Calculated properties

1. SnSiO₄ (P6₃): hybrid DFT (HSE06) (remark: doubtful: the cell and its end members may not have kept one structure) energy of mixing from SiO2 and SnO2 in the P6322 structure 6.912 meV/atom